DFT results

According to r²SCAN with HSE06 band edges, Co₂Si in contact with Si(111), with Se segregated at the interface (remark: this method failed its lab check) has a Φ_Bn of 0.08 eV and a Φ_Bp of 1.03 eV.